Q: What does PBE+D3(BJ) give for ZnO (#194)?
A: The calculated band gap E_g is 0.7 eV.
Experiment gives ZnO (hexagonal) a band gap of 3.44 eV (direct, at low temperature).

Q: What does hybrid DFT (HSE06) give for GaInS2 (#164) (same cell size and shape as InGaSe2)?
A: The calculated min. direct gap is 1.356 eV.